DFT results

compound	space group	case	theory	remark	configurational energy relative to the ordered Pm structure containing 50% unlike pairs [meV per atom]
Ga3Al5N8	P1, triclinic	ordering with P1 symmetry, 50% of pairs unlike	rev-vdW-DF2	doubtful: it includes the strain energy of another functional's geometry	-2.241